{"formula": "Cu2Hg2In2Te3S3", "sg": "P1", "xc": "r2SCAN+D4", "E_mix (ref. CuHgInTe3 and CuHgInS3, both Cm) [meV atom⁻¹]": 26.12}